Compound; Case; Functional; Bond length from Mn to the ligand's carboxyl O [Å]; Bond length from Mn to hydroxide [Å]; Shortest bond length from Mn to water [Å]; Longest bond length from Mn to water [Å]
aqueous [Mn(C3H2O4)(OH)(H2O)3]⁻; "trigonal bipyramidal, sextet, ligand bound by 1 carboxyl O; ligand, in any protonation state: malonate"; B3LYP-D4/C-PCM with no outer waters; 2.164; 1.991; 2.179; 2.279